r2SCAN gives indium gallium oxide (amorphous, 3 In per 1 Ga) (defect-free) (remark: such values missed their lab check; a learned potential made the glass) an average magnitude of the ¹⁷O quadrupole coupling constant C_Q (mean of 4 melt-quenched structures) of 3.56 MHz, a lowest per-sample mean magnitude of the ¹⁷O nuclear quadrupole coupling constant C_Q across 4 quenched samples of 3.40 MHz, an average absolute oxygen-17 quadrupole coupling constant C_Q (largest of 4 quenched samples) of 3.68 MHz, a scatter (1σ) of the mean size of the quadrupole coupling C_Q of ¹⁷O (over 4 quenched samples) of 0.13 MHz, a mean size of the quadrupole coupling C_Q of ⁷¹Ga (mean over 4 quenched samples) of 16.3 MHz and a mean size of the quadrupole coupling C_Q of ⁷¹Ga (lowest of 4 quenched samples) of 15.2 MHz.
r2SCAN gives the 108 O atoms in a-In<sub>2</sub>O<sub>3</sub> (defect-free, quenched sample 2) (remark: such values missed their lab check; a learned potential made the glass) a mean absolute C_Q(¹⁷O) (all sites) of 3.32 MHz, a mean oxygen-17 quadrupolar coupling magnitude C_Q for the 45 atoms with 3 metal nearest neighbours of 4.77 MHz and a mean oxygen-17 quadrupolar coupling magnitude C_Q for the 62 atoms with 4 metal nearest neighbours of 2.28 MHz.
r2SCAN predicts that the 96 O atoms in amorphous In-Ga-Zn oxide (In:Ga:Zn = 5:1:3) (defect-free, quenched sample 3) (remark: such values missed their lab check; a learned potential made the glass) has a mean absolute C_Q(¹⁷O) (all sites) of 2.91 MHz, a mean oxygen-17 quadrupolar coupling magnitude C_Q for the 31 atoms with 3 metal nearest neighbours of 4.29 MHz and a mean oxygen-17 quadrupolar coupling magnitude C_Q for the 65 atoms with 4 metal nearest neighbours of 2.26 MHz.
r2SCAN with semicore states predicts that amorphous InGaZnO4 of low density (5.24 g/cm³) (defect-free) (remark: such values missed their lab check; a learned potential made the glass) has an average magnitude of the ¹⁷O quadrupole coupling constant C_Q (mean of 8 melt-quenched structures) of 4.07 MHz, a lowest per-sample mean magnitude of the ¹⁷O nuclear quadrupole coupling constant C_Q across 8 quenched samples of 3.86 MHz, an average absolute oxygen-17 quadrupole coupling constant C_Q (largest of 8 quenched samples) of 4.26 MHz, a scatter (1σ) of the mean size of the quadrupole coupling C_Q of ¹⁷O (over 8 quenched samples) of 0.13 MHz, a mean size of the quadrupole coupling C_Q of ⁶⁷Zn (mean over 8 quenched samples) of 26.5 MHz and a mean size of the quadrupole coupling C_Q of ⁶⁷Zn (lowest of 8 quenched samples) of 23.8 MHz.